Calculated properties

hexagonal YHCl₂ in P6₃/mmc was studied in optB88-vdW, where its frequency of the lowest Γ-point optical mode (negative values denote imaginary frequencies) equals 26.44 cm-1.
MgZr2Rh in P4mm (at 6 GPa) was studied in HISS, where its frequency of the lowest Γ-point optical mode (negative values denote imaginary frequencies) equals 139.8 cm-1.
cubic NiCuTe in F4̄3m ((001)-plane biaxial strain: -3%) was studied in r²SCAN, where its frequency of the lowest Γ-point optical mode (negative values denote imaginary frequencies) equals 102.0 cm-1.
Within r²SCAN, trigonal InGaN₂ in P3m1 (under 1.5 GPa) is found to have a frequency of the lowest Γ-point optical mode (negative values denote imaginary frequencies) of 105.8 cm-1, a directionally averaged lattice thermal conductivity κ_L at 300 K of 85.90 W/mK, a κ_ph(300 K) perpendicular to the c axis of 93.75 W/mK, a c-axis lattice thermal conductivity at 300 K of 70.21 W/mK and a Tr(κ_L)/3 at 300 K with zero isotopic mass variance of 90.14 W/mK.